compound; symmetry; theory; reflectance (450 nm) [%]; reflectance (550 nm) [%]; reflectance (633 nm) [%]; reflectance (650 nm) [%]
Ni₉InSb₂; P4/mmm, #123; DFT (r2SCAN); 49; 62; 68; 69